Computed values

According to PBEsol ΔSCF on r2SCAN geometries, Cl(O)-Al(Zr) in baddeleyite (zirconia) (charge 0, on the O site with 3 Zr at 2.05 to 2.16 Å, atom: Zr with 6 O at 2.05 to 2.24 Å and 1 Cl at 2.50 Å, 2.5 Å from the defect) (remark: such values missed their lab check, which had only other elements) has a Zr 3d core-level shift relative to the perfect crystal of 0.03 eV.

According to PBEsol ΔSCF on HSE06 geometries, a Zr atom (bonded to 5 O at 1.92 to 2.28 Å; 1.8 Å from the defect's centre; 4.5 Å into the amorphous ZrO2 from the interface) at an O vacancy (charge 0; 5.7 Å into the amorphous ZrO2 from the interface) in a stack of bilayer of a-ZrO2 on top of a-Al2O3 (remark: atoms' shifts narrowly missed their lab check; one small model of the interface; includes a wider rearrangement of the stack) has a ΔEB(Zr 3d) referenced to the average line position inside the a-ZrO2 layer without the defect of -0.87 eV, an initial-state term of the Zr 3d XPS chemical shift, measured from the mean peak position within the amorphous ZrO2 layer of the model without the defect of -0.49 eV and a core-hole relaxation contribution to the Zr 3d chemical shift vs. the defect-free a-ZrO2 interior average of -0.38 eV.